Simulation summary

r2SCAN+rVV10 gives cubic In₄NaGeSb₃ (space group P-43m, #215) a theoretical energy band gap of 0.00 eV.
GW (G0W0@HSE06) predicts that hexagonal Na₆Cd₂O₈ (space group P-6m2, #187) has a theoretical energy band gap of 3.64 eV.
r2SCAN+rVV10 gives tetragonal Ga₂GeSb (space group I-42d, #122) a theoretical energy band gap of 0.00 eV.
HSE06 with spin-orbit coupling predicts that rhombohedral Pb₂Sb₂Te₃ (space group R-3m, #166) has a theoretical energy band gap of 0.00 eV.